DFT results

formula, symmetry, system, method, remark, highest zone-center phonon frequency [cm-1]
Pb4SnTe5, #166, -, DFT (PBEsol), without LO-TO splitting, 127
ZnCd2SSe2, #156, -, DFT (PBEsol), without LO-TO splitting, 228
ordered GaAs0.25Sb0.75, #25, lattice parameters set to In4AsSb3 values, PET-OMat-S (machine-learned potential), without LO-TO splitting, 173
TaW3Mo4, Pmmm, "+1.5% biaxial strain in the (100) plane, other dimensions held", r2SCAN meta-GGA, without LO-TO splitting, 250
ZrNiCuAl, #216, +0.75% isotropic strain within the (001) plane, HSE06 hybrid DFT, without LO-TO splitting, 279
Ca2RhZn3, #166, -, PET-MAD-S 1.6 (machine-learned potential), without LO-TO splitting, 220
TiIrCoGe, #119, +2% axial strain along [001] at fixed cross-section, SG4, without LO-TO splitting, 293
ordered In0.4Ga0.6P0.6As0.4, #160, +0.5% isotropic strain within the (11-20) plane, DFT (PBEsol), without LO-TO splitting, 357